Computed values

Crystal; Symmetry; System; Method; Computed energy gap [eV]
Y₃Cu₂In₃ intermetallic; P6̄2m, #189; (101̄0) surface, thickness t = 19.4 Å; DFT (PBEsol); 0.00